DFT results

[r2SCAN] KHg2InO4 in P2/m, No. 10: theoretical band gap = 1.41 eV
[r2SCAN] Na5BiO4 in Cm, No. 8: net moment = 0.00 μB per atom